Calculated properties

| crystal | space group | system | theory | result |
|---|---|---|---|---|
| ordered Sn₀.₁₂₅Ge₀.₁₂₅Si₀.₇₅ | R3m, No. 160 | +3.6% biaxial strain in the (0001) plane, other dimensions held | GFN1-xTB (tight binding) | lowest optical phonon at the zone centre (negative if imaginary) 77.07 cm⁻¹ |
| Ba2 Cu1 O6 W1 | Fm3̄m, No. 225 | - | DFT (LDA) | density of states within about 0.2 eV of the Fermi level 0.393 states/eV per atom; largest spin moment on one atom 0.000 μB |